Simulation summary

Zn₄S₂SeTe in P4mm was studied in DFT-r2SCAN, where its D_calc equals 5.532 g/cm3, its mean NN distance equals 2.429 Å, its a equals 3.596 Å, its cell length c equals 12.36 Å and its ⟨d⟩ from the Zn site to its 6 NNs equals 2.747 Å.